First-principles data

[r²SCAN + T-matrix and Boltzmann transport] 4H-silicon carbide, Fe(C), 4H, C k site, charge state +2, 2 unpaired electrons, off-site Fe, free-carrier scattering neglected, defect concentration 1×10²⁰ cm⁻³ (remark: this method missed its lab check on dopants that give free carriers; the defect's scattering is probably a little low; leaves out scattering by the defect's spin or reorientation; may not be converged in the phonon mesh): in-plane (⊥ c) lattice thermal conductivity at 300 K = 163 W/(m K), κL ∥ c at 300 K = 146 W/(m K)
[HSE06 (partly with r²SCAN force constants) + T-matrix and Boltzmann transport] AlN (aluminum nitride), Sr(Al), charge state -1, free-carrier scattering neglected, defect concentration 1 × 10²⁰ cm⁻³, directionally averaged (remark: the same calculation in r2SCAN missed its lab check on dopants that give free carriers; the defect's scattering is probably a little low): phonon thermal conductivity kph at 300 K for a Casimir length of 20 nm = 27.3 W/(m K), phonon thermal conductivity kph at 300 K for a Casimir length of 100 nm = 53.3 W/(m K), phonon thermal conductivity kph at 300 K for a Casimir length of 1000 nm = 77.6 W/(m K)
[HSE06 (partly with r²SCAN force constants) + T-matrix and Boltzmann transport] GaN (gallium nitride), S(N), charge state +1, free-carrier scattering neglected, directionally averaged (remark: the same calculation in r2SCAN missed its lab check on dopants that give free carriers; the defect's scattering is probably a little low): lattice contribution to the thermal conductivity at 300 K with 1 × 10¹⁷ defects per cm³ = 238 W/(m K), 300 K lattice thermal conductivity at a defect density of 1E18 cm-3 = 237 W/(m K), phonon thermal conductivity at 300 K and a defect density of 1 × 10¹⁹ cm⁻³ = 223 W/(m K), phononic thermal conductivity at 300 K with 1 × 10²⁰ defects per cubic centimeter = 161 W/(m K), lattice thermal conductivity at 300 K for a defect concentration of 1 × 10²¹ cm⁻³ = 79.7 W/(m K)
[PBEsol (partly with r²SCAN force constants) + T-matrix and Boltzmann transport] corundum (alumina), C(i), charge +4, defect conc. 1E20 cm-3, w/o free-carrier scattering (remark: the same calculation in r2SCAN missed its lab check on dopants that give free carriers; the defect's scattering is probably a little low): in-plane (⊥ c) lattice thermal conductivity at 300 K = 27.5 W/(m K), κL ∥ c at 300 K = 27.2 W/(m K)
[r²SCAN + T-matrix and Boltzmann transport] ZnInGaO4 [R3m], Au on In's site, ordered model, charge +2, no free-carrier scattering, 1e20 defects/cm³, averaged over directions (remark: this method missed its lab check on dopants that give free carriers; the defect's scattering is probably a little low; the change in the bonds probably reaches beyond the atoms calculated; the real, disordered material conducts heat much less well): phonon thermal conductivity at 300 K with defect-induced force-constant changes but no mass difference = 21.3 W/(m K)
[PBEsol (partly with r²SCAN force constants) + T-matrix and Boltzmann transport] β-gallium oxide, vacant O lattice site, triply coordinated O position with two of its neighbors octahedral Ga, uncharged defect, mean over directions (remark: the same calculation in r2SCAN missed its lab check; a lower structure may have been missed; this charge state may not be the stable one): lattice contribution to the thermal conductivity at 300 K with 1 × 10¹⁷ defects per cm³ = 17.0 W/(m K), 300 K lattice thermal conductivity at a defect density of 1E18 cm-3 = 16.9 W/(m K), phonon thermal conductivity at 300 K and a defect density of 1 × 10¹⁹ cm⁻³ = 16.2 W/(m K), phononic thermal conductivity at 300 K with 1 × 10²⁰ defects per cubic centimeter = 13.5 W/(m K), lattice thermal conductivity at 300 K for a defect concentration of 1 × 10²¹ cm⁻³ = 7.44 W/(m K)